Calculated properties

orthorhombic GaAuSTe (I212121), on the lattice of AgGaSTe by PET-OMAD-S (machine-learned potential) => softest optical mode frequency at q = 0 (negative if unstable) -31.29 cm⁻¹
orthorhombic TiSnHf2O8 (Cmm2) by DFT-r2SCAN => softest optical mode frequency at q = 0 (negative if unstable) 91.77 cm⁻¹, relative permittivity εr (electronic contribution, averaged over directions) 4.813, mean long-wavelength refractive index 2.194
Sn3Si2 (R-3m) by DFT-r2SCAN => softest optical mode frequency at q = 0 (negative if unstable) 33.41 cm⁻¹
Cu2NbAs2 (P-3m1) by MACE-MPA-0 (machine-learned potential) => softest optical mode frequency at q = 0 (negative if unstable) 71.44 cm⁻¹
hexagonal CaBaOSe (P63mc), on the lattice of BaCaOS by DFT-PBEsol => softest optical mode frequency at q = 0 (negative if unstable) 48.64 cm⁻¹, relative permittivity εr (electronic contribution, averaged over directions) 4.418, mean long-wavelength refractive index 2.102, linear birefringence (e-ray index minus o-ray index) -0.019
wurtzite BeS (P63mc), -1% biaxial strain in the (0001) plane by DFT-PBEsol => softest optical mode frequency at q = 0 (negative if unstable) 156.2 cm⁻¹, Tr(κL)/3 at room temperature 165.1 W/m-K, phonon thermal conductivity perpendicular to the c-axis at room temperature 172.3 W/m-K, lattice contribution to the c-axis thermal conductivity at room temperature 150.6 W/m-K, directionally averaged lattice thermal conductivity at room temperature without isotope scattering 182.0 W/m-K
Ti6Mn3TlIn2 (Cmmm) by DFT-r2SCAN => softest optical mode frequency at q = 0 (negative if unstable) 78.83 cm⁻¹
monoclinic Gd2Si2O7 (C2/m), +0.75% biaxial strain in the (100) plane by rigid-ion Morse (force field) => softest optical mode frequency at q = 0 (negative if unstable) 92.25 cm⁻¹
Hf2CuAl (Amm2) by DFT-PBEsol => softest optical mode frequency at q = 0 (negative if unstable) 106.0 cm⁻¹
monoclinic Sn2SiGe5 (Cm), +1% biaxial strain in the (001) plane by GFN1-xTB (tight binding) => softest optical mode frequency at q = 0 (negative if unstable) 35.77 cm⁻¹
monoclinic GaIn2Ag3Te6 (C2) by DFT-r2SCAN => softest optical mode frequency at q = 0 (negative if unstable) 30.03 cm⁻¹
hexagonal GaInSe3 (P63/mmc) by DFT-PBEsol => softest optical mode frequency at q = 0 (negative if unstable) -119.2 cm⁻¹
tetragonal Al2ZnSe4 (I-42m), -2% biaxial strain in the (110) plane by PET-MAD-S 1.6+D3(BJ) (machine-learned potential) => softest optical mode frequency at q = 0 (negative if unstable) 90.80 cm⁻¹
half-Heusler BiRhHf by DFT-PBEsol => softest optical mode frequency at q = 0 (negative if unstable) 137.3 cm⁻¹, Tr(κL)/3 at room temperature 12.19 W/m-K, directionally averaged lattice thermal conductivity at room temperature without isotope scattering 12.25 W/m-K
α′-InAg3 (Pm-3m), +1% uniaxial strain along [111], other dimensions held by DFT-PBEsol => softest optical mode frequency at q = 0 (negative if unstable) 93.91 cm⁻¹
hexagonal W3Hf3Ge2Si (P-62m), on the lattice of Ti3W3Ge2Si by MACE-MPA-0 (machine-learned potential) => softest optical mode frequency at q = 0 (negative if unstable) 98.19 cm⁻¹
cubic Pt3IrSi8 (Pm-3m) by DFT-HSE06 => softest optical mode frequency at q = 0 (negative if unstable) 108.6 cm⁻¹
Mg2TiAl (P4/mmm) by DFT-PBEsol => softest optical mode frequency at q = 0 (negative if unstable) 221.4 cm⁻¹, phonon-limited basal-plane resistivity at room temperature 12.67 μΩ-cm, ρph(300 K) along c 19.45 μΩ-cm, electron-phonon mass enhancement parameter λ 0.152, average distance an electron travels between collisions at room temperature 11.83 nm
Zr3CuGa5 (P-62m) by DFT-PBEsol => softest optical mode frequency at q = 0 (negative if unstable) 99.45 cm⁻¹, phonon-limited basal-plane resistivity at room temperature 109.5 μΩ-cm, ρph(300 K) along c 122.6 μΩ-cm, electron-phonon mass enhancement parameter λ 0.969, average distance an electron travels between collisions at room temperature 1.605 nm
Ag2ZnGeS3Te (Cm) by DFT-r2SCAN => softest optical mode frequency at q = 0 (negative if unstable) 43.87 cm⁻¹
tetragonal CuNbTiHf (P4mm) by DFT-PBEsol => softest optical mode frequency at q = 0 (negative if unstable) 112.0 cm⁻¹, phonon-limited basal-plane resistivity at room temperature 34.03 μΩ-cm, ρph(300 K) along c 46.99 μΩ-cm, electron-phonon mass enhancement parameter λ 0.872, average distance an electron travels between collisions at room temperature 2.330 nm
tetragonal AuHfTi (P4/nmm) by DFT-PBEsol => softest optical mode frequency at q = 0 (negative if unstable) 78.66 cm⁻¹, phonon-limited basal-plane resistivity at room temperature 57.27 μΩ-cm, ρph(300 K) along c 140.4 μΩ-cm, electron-phonon mass enhancement parameter λ 0.994, average distance an electron travels between collisions at room temperature 1.793 nm
tetragonal Ti3HfC2N2 (P4/mmm) by DFT-PBEsol => softest optical mode frequency at q = 0 (negative if unstable) 210.0 cm⁻¹, phonon-limited basal-plane resistivity at room temperature 21.25 μΩ-cm, ρph(300 K) along c 17.34 μΩ-cm, electron-phonon mass enhancement parameter λ 0.547, average distance an electron travels between collisions at room temperature 5.599 nm
PtCoO2 (R-3m), +3% biaxial strain in the (10-10) plane by DFT-r2SCAN => softest optical mode frequency at q = 0 (negative if unstable) 156.4 cm⁻¹
Cs2RbPF6 (Fm-3m), on the lattice of Cs2RbAsF6 by DFT-HSE06 => softest optical mode frequency at q = 0 (negative if unstable) -240.3 cm⁻¹
hexagonal ZnNb2C (P63/mmc), +1% biaxial strain in the (10-10) plane by PET-OMat-S (machine-learned potential) => softest optical mode frequency at q = 0 (negative if unstable) 55.41 cm⁻¹
Li6PO5F (F-43m) by r2SCAN+D4 => softest optical mode frequency at q = 0 (negative if unstable) -202.7 cm⁻¹, relative permittivity εr (electronic contribution, averaged over directions) 2.333, mean long-wavelength refractive index 1.527, linear birefringence (e-ray index minus o-ray index) 0.000
tetragonal Ga2Te5 (I4/m), +2.25% uniaxial strain along [100], other dimensions held by MACE-MPA-0 (machine-learned potential) => softest optical mode frequency at q = 0 (negative if unstable) 53.04 cm⁻¹
trigonal Al2Ga2N3As (P3m1), at 20 GPa by DFT-HSE06 => softest optical mode frequency at q = 0 (negative if unstable) -31.43 cm⁻¹
tetragonal MgSeO4 (I-4), -1.5% biaxial strain in the (001) plane by DFT-r2SCAN => softest optical mode frequency at q = 0 (negative if unstable) 100.6 cm⁻¹, relative permittivity εr (electronic contribution, averaged over directions) 2.124, mean long-wavelength refractive index 1.457, linear birefringence (e-ray index minus o-ray index) 0.008
ScInN2 (Pmmn), at 2 GPa by DFT-PBEsol => softest optical mode frequency at q = 0 (negative if unstable) 115.3 cm⁻¹, Tr(κL)/3 at room temperature 12.71 W/m-K, directionally averaged lattice thermal conductivity at room temperature without isotope scattering 12.72 W/m-K
orthorhombic PbAu2BaTe4 (I222) by DFT-HSE06 => softest optical mode frequency at q = 0 (negative if unstable) 20.92 cm⁻¹